r²SCAN predicts that the Cl-vacancy pair (ClS–VS) in zinc-blende ZnS (F-43m) (in the q = +1 charge state) (remark: such values missed their lab check, which had only other elements) has a Zn 2p binding energy shift relative to defect-free bulk in the initial-state approximation (single atom 1.2 Å from the defect centre) of 0.73 eV, an average change in zinc 2p binding energy from its perfect-crystal value for 2 atoms 2.7 Å from the defect center (initial-state approximation) of 0.56 eV, an average change in sulfur 2p binding energy from its perfect-crystal value for 2 atoms 3.1 Å from the defect center (initial-state approximation) of 0.31 eV, an average change in zinc 2p binding energy from its perfect-crystal value for 2 atoms 3.2 Å from the defect center (initial-state approximation) of 0.55 eV, an average change in sulfur 2p binding energy from its perfect-crystal value for 2 atoms 3.2 Å from the defect center (initial-state approximation) of 0.40 eV and an average change in sulfur 2p binding energy from its perfect-crystal value for 2 atoms 4.2 Å from the defect center (initial-state approximation) of 0.30 eV.